A F-on-Te substitution in CdTe (cadmium telluride) was studied in r²SCAN+rVV10, where its net atomic charge of F from Bader analysis, defect charge state +1 equals -0.78 e and its net atomic charge of F from Bader analysis, defect charge state -1 equals -0.82 e.